DFT results

crystal & symmetry & theory & C$_{44}$ [GPa] & VRH Poisson's ratio & longitudinal wave speed c$_{L}$ in a polycrystal [km s⁻¹] & transverse elastic wave velocity in the polycrystal [km s⁻¹] & elastic Debye temperature θ$_{D}$ [K] \\
\hline
AlPb$_{4}$Ca$_{5}$ & P4/mmm, #123 & PET-OMAD-S (machine-learned potential) & 22.59 & 0.335 & 2.858 & 1.424 & 156.4 \\